Calculated properties

Formula, System, Method, Remark, A_iso(⁶⁹Ga) [MHz], Axial hyperfine coupling constant b of ⁶⁹Ga (with A∥ = a + 2b) [MHz]
Ga1 N1, "interstitial fluorine atom paired with tin substituting for gallium, charge +1, spin 1/2, about C1 symmetry, nucleus: Ga with 4 N at 1.94 to 1.95 Å, 1.95 Å from the atom with the most spin", r2SCAN on HSE06 geometries, the isotropic part lacks core polarization; in a test radical the isotropic part was over 25% off the all-electron value, -76.9, -2.43